[RPBE//rev-vdW-DF2] N2H4 adsorbed on the W (110) facet (remark: the same calculation in rev-vdW-DF2 missed its lab check on binding energies): harmonic Gibbs free energy of adsorption at 10 Pa and 200 °C = 0.27 eV, harmonic Gibbs free energy of adsorption at 10 Pa and 300 °C = 0.53 eV, harmonic Gibbs free energy of adsorption at 10 Pa and 400 °C = 0.79 eV
[optB88-vdW//rev-vdW-DF2] HN(CH3)2 adsorbed on Si-terminated ZrSi2(021) (axes c < a < b) (remark: the same calculation in rev-vdW-DF2 missed its lab check on binding energies): harmonic Gibbs free energy of adsorption at 10 Pa and 200 °C = 0.26 eV, harmonic Gibbs free energy of adsorption at 10 Pa and 300 °C = 0.51 eV, harmonic Gibbs free energy of adsorption at 10 Pa and 400 °C = 0.77 eV
[optB88-vdW//rev-vdW-DF2] cyclo-CH2CH2CH2CH2CH2 adsorbed on Mo(110) (remark: the same calculation in rev-vdW-DF2 missed its lab check on binding energies): harmonic Gibbs free energy of adsorption at 10 Pa and 200 °C = 0.50 eV, harmonic Gibbs free energy of adsorption at 10 Pa and 300 °C = 0.74 eV, harmonic Gibbs free energy of adsorption at 10 Pa and 400 °C = 0.97 eV
[r²SCAN+rVV10//rev-vdW-DF2] CH3N(CH3)CH2C(CH3)O adsorbed on the Ni (111) facet (remark: the same calculation in rev-vdW-DF2 missed its lab check on binding energies): harmonic Gibbs free energy of adsorption at 10 Pa and 200 °C = -0.52 eV, harmonic Gibbs free energy of adsorption at 10 Pa and 300 °C = -0.20 eV, harmonic Gibbs free energy of adsorption at 10 Pa and 400 °C = 0.12 eV
[r²SCAN+rVV10//rev-vdW-DF2] HN(CH3)2 adsorbate on the Ni/Si-terminated NiSi(111) facet (remark: the same calculation in rev-vdW-DF2 missed its lab check on binding energies): harmonic Gibbs free energy of adsorption at 10 Pa and 200 °C = -0.44 eV, harmonic Gibbs free energy of adsorption at 10 Pa and 300 °C = -0.18 eV, harmonic Gibbs free energy of adsorption at 10 Pa and 400 °C = 0.08 eV
[rev-vdW-DF2] SiI3N(C(CH3)(NCH3))(CH3) adsorbed on Co/Si-terminated CoSi(100) (remark: this method missed its lab check on binding energies; a lower, chelated state may have been missed; some starts fell apart, so it may be short-lived): harmonic Gibbs free energy of adsorption at 10 Pa and 200 °C = -0.28 eV, harmonic Gibbs free energy of adsorption at 10 Pa and 300 °C = 0.08 eV, harmonic Gibbs free energy of adsorption at 10 Pa and 400 °C = 0.43 eV
[rev-vdW-DF2] MoO2Cl(ads) on β-Mo2N(001) (Mo/N-term.) (remark: this method missed its lab check on binding energies): harmonic Gibbs free energy of adsorption at 10 Pa and 200 °C = -3.89 eV, harmonic Gibbs free energy of adsorption at 10 Pa and 300 °C = -3.58 eV, harmonic Gibbs free energy of adsorption at 10 Pa and 400 °C = -3.28 eV
[r²SCAN+rVV10//rev-vdW-DF2] MoOI3 adsorbed on Si-terminated Mo3Si(110) (remark: the same calculation in rev-vdW-DF2 missed its lab check on binding energies): harmonic Gibbs free energy of adsorption at 10 Pa and 200 °C = -2.71 eV, harmonic Gibbs free energy of adsorption at 10 Pa and 300 °C = -2.39 eV, harmonic Gibbs free energy of adsorption at 10 Pa and 400 °C = -2.07 eV
[rev-vdW-DF2] Al(CH3CH(CH3)O)(CH3)2 bound to the Al termination of γ-TiAl(110) (remark: this method missed its lab check on binding energies): harmonic Gibbs free energy of adsorption at 10 Pa and 200 °C = -0.36 eV, harmonic Gibbs free energy of adsorption at 10 Pa and 300 °C = -0.05 eV, harmonic Gibbs free energy of adsorption at 10 Pa and 400 °C = 0.26 eV
[RPBE//rev-vdW-DF2] AlClI2 adsorbed on the Al-terminated θ-CuAl2(001) surface (remark: the same calculation in rev-vdW-DF2 missed its lab check on binding energies): harmonic Gibbs free energy of adsorption at 10 Pa and 200 °C = 0.04 eV, harmonic Gibbs free energy of adsorption at 10 Pa and 300 °C = 0.31 eV, harmonic Gibbs free energy of adsorption at 10 Pa and 400 °C = 0.57 eV
[optB88-vdW//rev-vdW-DF2] SiH3Br adsorbed on Si-terminated tetragonal WSi2(112) (remark: the same calculation in rev-vdW-DF2 missed its lab check on binding energies): harmonic Gibbs free energy of adsorption at 10 Pa and 200 °C = 0.67 eV, harmonic Gibbs free energy of adsorption at 10 Pa and 300 °C = 0.89 eV, harmonic Gibbs free energy of adsorption at 10 Pa and 400 °C = 1.11 eV
[rev-vdW-DF2] AlH(CH3)2 adsorbate on the Al/Ir-terminated IrAl(110) facet (remark: this method missed its lab check on binding energies; a bond is so stretched that an adsorbate may be little more than its pieces): harmonic Gibbs free energy of adsorption at 10 Pa and 200 °C = -1.57 eV, harmonic Gibbs free energy of adsorption at 10 Pa and 300 °C = -1.31 eV, harmonic Gibbs free energy of adsorption at 10 Pa and 400 °C = -1.06 eV